Simulation summary

Task: estimate the SOGGA result for a neutral indium antisite on the copper site in In₄CuIr (space group P4/mmm) (24-atom supercell, elemental reference states) (remark: doubtful: it includes the strain energy of another functional's geometry).
Answer: ΔE_f 0.31 eV

Q: What does DFT (PBEsol) give for rutile vanadium dioxide (space group P4₂/mnm)?
A: The electronic DOS in a window of about ±0.2 eV centered on the Fermi energy is 0.502 states/eV per atom, the spin polarisation near the Fermi level is 82.11 % and the highest spin moment of any atom is 0.860 Bohr magnetons.

Q: What does DFT (PBEsol) give for a (101̄1) slab of InAg₄ (space group R3̄m) (7.7 Å thick film)?
A: The work function is 4.14 eV.

Q: What does DFT (r2SCAN) give for palladium-site cobalt in PdScY (space group Pnma) (on 1 of 8 sublattice sites)?
A: The a-axis length is 6.923 Å, the unit-cell parameter b is 4.679 Å, the c lattice constant is 8.376 Å, the mean dopant-site bond length (CN = 9) is 2.941 Å and the relative change in mean atomic volume is -1.242 %.

Task: estimate the DD-RSH-CAM result for BiGaPt₂Zr₂ (space group I4̄2d).
Answer: calculated bandgap 1.09 eV

Task: estimate the hybrid DFT (HSE06) result for Sc substituting for In (site 2 of 2) in CdIn2Se4 (space group Fmm2) (1 in 8) (remark: doubtful: it includes the strain energy of another functional's geometry).
Answer: substitutional energy -2.30 eV

Task: estimate the hybrid DFT (HSE06) result for a (100) film of CaMg2Cu4 (about 13 Å thick (on the ordered crystal's own axes)).
Answer: work function 3.85 eV

Task: estimate the N12 result for a (100) slab of FeNb₂ (space group I4/mmm) (7.8 Å thick film).
Answer: electronic DOS in a window of about ±0.2 eV centered on the Fermi energy 1.396 states/eV per atom, spin polarisation near the Fermi level -8.81 % and highest spin moment of any atom 1.888 Bohr magnetons

Q: What does DFT (PBEsol) give for magnesium-site copper (next to 12 Co, 3 Mg and 1 Nb) in Co₈NbMg₃ (space group P3m1) (on 1 of 9 sublattice sites)?
A: The substitutional energy is 0.57 eV.

Task: estimate the DFT (PBEsol) result for sodium peroxide (space group P6̄m2).
Answer: incompressibility 47 GPa

Q: What does r²SCAN+SOC give for a (112̄0) slab of InSc₂S (space group R3m) (8.8 Å thick film)?
A: The γ_surf is 1.13 J/m2.

Q: What does HSE06+D3(BJ) give for a neutral platinum antisite on the selenium site (site 3 of 6) in Pt₄TiS₄Se₆ (space group P3m1) (45-atom supercell, elemental reference states) (remark: doubtful: it includes the strain energy of another functional's geometry)?
A: The ΔE_f is 1.16 eV.

Q: What does DD-RSH-CAM give for VLiSe₂ (space group R3m)?
A: The calculated largest energy gap near the Fermi level is 0.403 eV and the calculated highest occupied to lowest unoccupied eigenvalue gap is 0.403 eV.

Task: estimate the hybrid DFT (HSE06) result for RhRu₅ (space group Cm).
Answer: electronic DOS in a window of about ±0.2 eV centered on the Fermi energy 0.691 states/eV per atom

Q: What does optPBE-vdW give for Fe8Zn (space group I4/mmm)?
A: The electronic DOS in a window of about ±0.2 eV centered on the Fermi energy is 0.890 states/eV per atom, the spin polarisation near the Fermi level is -15.08 % and the highest spin moment of any atom is 2.358 Bohr magnetons.

Task: estimate the hybrid DFT (HSE06) result for nickel-site silver (site 1 of 2) in Ni₂Pd₂TiHf₂Sb₄ (space group P1) (on 1 of 6 sublattice sites).
Answer: substitutional energy 1.66 eV

Task: estimate the hybrid DFT (HSE06) result for a (010) slab of AlGaSc₃N₅ (space group Imm2) (8.8 Å thick film).
Answer: electron affinity (EA) 2.57 eV

Task: estimate the DFT (r2SCAN) result for Ti substituting for Pd in TaPd (space group P4/nmm) (1 in 16).
Answer: electronic DOS in a window of about ±0.4 eV centered on the Fermi energy 0.648 states/eV per atom

Q: What does PET-OMAD-S (machine-learned potential) give for InPt₂La₂ (space group P4/mbm)?
A: The volume is 24.1 Å^3/atom.

Task: estimate the DFT (r2SCAN) result for a (001) slab of SnTaTi (space group I4/mmm) (14.6 Å thick film).
Answer: γ_surf 0.91 J/m2

Task: estimate the DFT (r2SCAN) result for a neutral O vacancy (6-fold site) in Na2ScCrO4 (space group P2/m) (32-atom cell, from the pure elements).
Answer: ΔE_f 6.42 eV

Task: estimate the TM result for a neutral Hf-on-Cd antisite (site 3 of 3) in Cd3Ga2HfO8 (space group Cm) (28-atom cell, from the pure elements) (remark: doubtful: it includes the strain energy of another functional's geometry).
Answer: ΔE_f -4.47 eV

Q: What does HISS give for a (100) slab of FeCoScGe₂ (space group I4̄m2) (3.9 Å thick film) (remark: doubtful: it includes the strain energy of another functional's geometry)?
A: The γ_surf is 0.66 J/m2.

Task: estimate the r²SCAN+SOC result for carbon-site phosphorus in Zr₄SiC₂ (space group Cmcm) (on 1 of 8 sublattice sites).
Answer: electronic DOS in a window of about ±0.4 eV centered on the Fermi energy 0.442 states/eV per atom